Computed values

CaSnO3 (Pnma) was studied in DFT (r2SCAN), where its κ_lat along the a axis at 300 K from the phonon Boltzmann equation in r2SCAN equals 6.55 W/mK, its κph(300 K) parallel to b from the Peierls–Boltzmann equation at the r²SCAN level equals 7.07 W/mK, its c-axis lattice thermal conductivity at 300 K from the Boltzmann transport equation with r2SCAN equals 6.87 W/mK, its phonon mean free path at 50% cumulative lattice thermal conductivity at 300 K (BTE, r2SCAN) equals 36.8 nm, its Tr(κL)/3 of the isotopically pure material at 300 K (BTE, r2SCAN functional) equals 6.90 W/mK and its proportion of heat-carrying phonon scattering due to four-phonon interactions in an r2SCAN BTE calculation at 300 K equals 13.2 %. Experimentally, it has a thermal conductivity of 0.0302 W/(cm K), or 3.02 W/(m K) (ceramic, 317.9 K, sample density 5.08 g/cm3, water absorption 0.57%, longitudinal heat flow) and a thermal conductivity of 0.03 W/(cm K), or 3 W/(m K) (337.4 K, specimen density 5.08 g/cm3, 0.57% water absorption, second run).
Within DFT (r2SCAN), a (001) slab of InNb3O9 (No. 4) is found to have a surface energy γ of 1.00 J m-2.
Within DFT (r2SCAN), Zr2Be2Zn (No. 127) is found to have a formation energy of -0.27 eV/atom.
Within DFT (r2SCAN), CsPt2Se3 (No. 166) is found to have a κ_lat along the a axis at 300 K from the phonon Boltzmann equation in r2SCAN of 3.03 W/mK, a κph(300 K) parallel to b from the Peierls–Boltzmann equation at the r²SCAN level of 3.03 W/mK, a c-axis lattice thermal conductivity at 300 K from the Boltzmann transport equation with r2SCAN of 0.44 W/mK, a phonon mean free path at 50% cumulative lattice thermal conductivity at 300 K (BTE, r2SCAN) of 14.4 nm, a Tr(κL)/3 of the isotopically pure material at 300 K (BTE, r2SCAN functional) of 2.24 W/mK and a proportion of heat-carrying phonon scattering due to four-phonon interactions in an r2SCAN BTE calculation at 300 K of 10.8 %.
Within DFT (r2SCAN), Pr3GaSe2 (No. 12) is found to have a formation energy of -1.66 eV/atom.
Within r2SCAN+rVV10, from the optical spectrum, LiPd2Sb (No. 225) is found to have a Drude plasma frequency of 7.03 eV.
SrHf4N6 (No. 63) was studied in r2SCAN+rVV10, where its formation energy equals -1.90 eV/atom.
Within r2SCAN+U, Mg2NiTa2O8 (No. 15) is found to have a min ω_opt(Γ) of 85 cm-1.
Within r2SCAN+rVV10, a (015) slab of V5GaC2 (No. 71) is found to have a surface energy γ of 3.13 J m-2.
Li3MgGa2 (No. 12) was studied in DFT (r2SCAN), where its formation energy equals -0.25 eV/atom.
Sc4Ag3Ga (P4/mmm) was studied in DFT (r2SCAN), where its volume equals 19.6 Å3/atom.
wurtzite ZnO (P63mc) was studied in HSEsol, where its calculated electronic band gap equals 2.47 eV. When it is measured, the band gap is 3.35 eV (300 K).